Simulation summary

When Zr(NMe2)4 adsorbed on α-cristobalite SiO2(101) with 4.9 Si-CH3 per nm² (coverage 0.61 per nm², intact) is calculated with r²SCAN+rVV10, the surface preparation energy (distortion to the adsorption geometry) is 0.02 eV, the molecular deformation energy on adsorption is 0.03 eV, the interaction term of the adsorption energy, with adsorbate and surface in their deformed geometries is -0.64 eV and the nonlocal vdW term of the adsorption energy is -0.46 eV.
We ran r²SCAN+rVV10 on SiMe3(NEt2) adsorbed on amorphous Al2O3 with 7.2 OH per nm² (coverage 0.90 per nm², intact) (remark: one small patch, and a learned potential made the glass; the surface is metastable, as it has a lower form) and found that its surface preparation energy (distortion to the adsorption geometry) is 0.13 eV, its molecular deformation energy on adsorption is 0.14 eV, its interaction term of the adsorption energy, with adsorbate and surface in their deformed geometries is -1.36 eV and its nonlocal vdW term of the adsorption energy is -0.52 eV.
When H₂O(ads) on bare monoclinic-phase HfO₂(001) (0.95 intact molecules per nm²) is calculated with r²SCAN+rVV10 (remark: the surface is metastable, as it has a lower form; at best metastable, as a reacted form is lower in r2SCAN+rVV10), the surface preparation energy (distortion to the adsorption geometry) is 0.24 eV, the molecular deformation energy on adsorption is 0.12 eV, the interaction term of the adsorption energy, with adsorbate and surface in their deformed geometries is -2.00 eV, the nonlocal vdW term of the adsorption energy is -0.17 eV, the ΔZPVE upon adsorption is 0.10 eV and the ω_max of the adsorbate (harmonic) is 3739 cm-1.
When Ta(NtBu)(NEt2)3 adsorbed on β-Si3N4(0001) with 6.0 NH2 and 6.0 NH per nm² (0.67 intact molecules per nm²) is calculated with r²SCAN+rVV10, the surface preparation energy (distortion to the adsorption geometry) is 0.02 eV, the molecular deformation energy on adsorption is 0.09 eV, the interaction term of the adsorption energy, with adsorbate and surface in their deformed geometries is -1.05 eV and the nonlocal vdW term of the adsorption energy is -0.78 eV.
When PCl3 adsorbed on Ru(0001), with a full layer of H in fcc hollows (coverage 0.99 per nm², intact) is calculated with r²SCAN+rVV10, the surface preparation energy (distortion to the adsorption geometry) is 0.89 eV, the molecular deformation energy on adsorption is 0.01 eV, the interaction term of the adsorption energy, with adsorbate and surface in their deformed geometries is -1.70 eV, the nonlocal vdW term of the adsorption energy is -0.45 eV, the ΔZPVE upon adsorption is 0.04 eV and the ω_max of the adsorbate (harmonic) is 506 cm-1.
We ran r²SCAN+rVV10 on BuSH adsorbed on Si(100)-(2×1), with one OH and one H on each dimer, and every OH on the same side of the row (0.85 intact molecules per nm²) and found that its surface preparation energy (distortion to the adsorption geometry) is 0.10 eV, its molecular deformation energy on adsorption is 0.04 eV, its interaction term of the adsorption energy, with adsorbate and surface in their deformed geometries is -0.80 eV and its nonlocal vdW term of the adsorption energy is -0.31 eV.
We ran r²SCAN+rVV10 on GaMe3 adsorbed on hydroxylated wurtzite ZnO(10-10), with 3.0 terminal OH, 3.0 bridging OH and 3.0 H2O per nm² (0.75 intact molecules per nm²) (remark: a bond of the surface opens) and found that its surface preparation energy (distortion to the adsorption geometry) is 0.50 eV, its molecular deformation energy on adsorption is 0.28 eV, its interaction term of the adsorption energy, with adsorbate and surface in their deformed geometries is -1.85 eV and its nonlocal vdW term of the adsorption energy is -0.36 eV.
When HNEt2 adsorbed on bare W(110) (0.88 intact molecules per nm²) is calculated with r²SCAN+rVV10, the surface preparation energy (distortion to the adsorption geometry) is 0.13 eV, the molecular deformation energy on adsorption is 0.16 eV, the interaction term of the adsorption energy, with adsorbate and surface in their deformed geometries is -1.89 eV and the nonlocal vdW term of the adsorption energy is -0.51 eV.
When atomic N adsorbed on a free monolayer of MoS2 (coverage 0.72 per nm²) is calculated with r²SCAN+rVV10, the surface preparation energy (distortion to the adsorption geometry) is 0.05 eV, the interaction term of the adsorption energy, with adsorbate and surface in their deformed geometries is -1.17 eV, the nonlocal vdW term of the adsorption energy is -0.09 eV, the ΔZPVE upon adsorption is 0.07 eV and the ω_max of the adsorbate (harmonic) is 995 cm-1.
We ran r²SCAN+rVV10 on OH on clean C54-TiSi₂(001) (0.64 intact molecules per nm²) (remark: the thin slab distorts; the surface is metastable, as it has a lower form) and found that its surface preparation energy (distortion to the adsorption geometry) is 0.30 eV, its molecular deformation energy on adsorption is 0.01 eV, its interaction term of the adsorption energy, with adsorbate and surface in their deformed geometries is -4.68 eV, its nonlocal vdW term of the adsorption energy is -0.08 eV, its ΔZPVE upon adsorption is 0.09 eV and its ω_max of the adsorbate (harmonic) is 3887 cm-1.
When NF3 adsorbed on a free monolayer of h-BN (coverage 0.74 per nm², intact) is calculated with r²SCAN+rVV10, the surface preparation energy (distortion to the adsorption geometry) is 0.00 eV, the molecular deformation energy on adsorption is 0.00 eV, the interaction term of the adsorption energy, with adsorbate and surface in their deformed geometries is -0.20 eV, the nonlocal vdW term of the adsorption energy is -0.13 eV, the ΔZPVE upon adsorption is 0.01 eV and the ω_max of the adsorbate (harmonic) is 1041 cm-1.
When H₂O₂ adsorbate on TiN(111) with a mixed O/O-H termination (2:1) that completely fills the next-layer N sites (1.08 intact molecules per nm²) is calculated with r²SCAN+rVV10 (remark: an idealized termination; at best metastable, as a reacted form is lower in r2SCAN+rVV10), the surface preparation energy (distortion to the adsorption geometry) is 0.09 eV, the molecular deformation energy on adsorption is 0.08 eV, the interaction term of the adsorption energy, with adsorbate and surface in their deformed geometries is -1.00 eV, the nonlocal vdW term of the adsorption energy is -0.16 eV, the ΔZPVE upon adsorption is 0.08 eV and the ω_max of the adsorbate (harmonic) is 3474 cm-1.
When ZrCp(NMe2)3 adsorbed on hydroxylated anatase TiO2(001), with 4.7 terminal OH per nm² (0.78 intact molecules per nm²) is calculated with r²SCAN+rVV10 (remark: the real surface's reconstruction is left out; at best metastable, as a reacted form is lower in r2SCAN+rVV10), the surface preparation energy (distortion to the adsorption geometry) is 0.85 eV, the molecular deformation energy on adsorption is 0.90 eV, the interaction term of the adsorption energy, with adsorbate and surface in their deformed geometries is -2.89 eV and the nonlocal vdW term of the adsorption energy is -0.82 eV.
When B2H6 adsorbed on bare InP(110) (coverage 0.68 per nm², intact) is calculated with r²SCAN+rVV10, the surface preparation energy (distortion to the adsorption geometry) is 0.02 eV, the molecular deformation energy on adsorption is 0.02 eV, the interaction term of the adsorption energy, with adsorbate and surface in their deformed geometries is -0.42 eV and the nonlocal vdW term of the adsorption energy is -0.19 eV.
When NEt3 adsorbed on bare monoclinic WO3(001) (coverage 0.92 per nm², intact) is calculated with r²SCAN+rVV10, the surface preparation energy (distortion to the adsorption geometry) is 0.44 eV, the molecular deformation energy on adsorption is 0.38 eV, the interaction term of the adsorption energy, with adsorbate and surface in their deformed geometries is -1.69 eV and the nonlocal vdW term of the adsorption energy is -0.61 eV.
We ran r²SCAN+rVV10 on atomic S adsorbed on bare cubic TaN(100), distorted (surface coverage 0.65 /nm²) (remark: the thin slab distorts; the surface is metastable, as it has a lower form) and found that its surface preparation energy (distortion to the adsorption geometry) is 1.80 eV, its interaction term of the adsorption energy, with adsorbate and surface in their deformed geometries is -6.90 eV, its nonlocal vdW term of the adsorption energy is -0.10 eV, its ΔZPVE upon adsorption is 0.04 eV and its ω_max of the adsorbate (harmonic) is 503 cm-1.